Compound	Space group	Functional	Remark	Result
Pb2YSbO6	P2_1/c	r2SCAN	-	calculated density 8.36 g/cm3; E_compound − E_competing phases 18 meV atom⁻¹; cohesive energy 4.97 eV/atom
monoclinic Gd2MoO6	-	r2SCAN	the magnetic order is undecided	maximum local magnetic moment 6.85 μ_B; μ_0M_s 0.00 T; min(E_non-FM) − EFM -2 meV per magnetic atom
Hf2N3H2	P6_3/mmc	r2SCAN+D4	-	average volume per atom 10.3 Å³/atom
ordered Cs0.5Li0.5Ni6SbO9	P1	r2SCAN+U	-	maximum local magnetic moment 1.67 μ_B; μ_0M_s 0.12 T; min(E_non-FM) − EFM -66 meV per magnetic atom
ScNiC2(001) surface	P4/nmm	the study of adsorption in HSE06+D4 (starting from r2SCAN's structures)	-	adsorption energy ΔE_H calculated with HSE06+D4 -0.23 eV; ΔE_ads(CO) at the HSE06-D4 level -0.91 eV; HSE06+D4 adsorption energy difference ΔE_H* − ΔE_CO* 0.68 eV
HgTi2S4	P2/m	r2SCAN	-	theoretical band-gap energy 0.00 eV
SnTe3O8	Ia-3	HSE06 with spin-orbit coupling where it matters, over all directions	-	electron effective mass 0.78 m0
Cd5ZnO6	C2/m	r2SCAN	-	formation energy per atom -1.28 eV/atom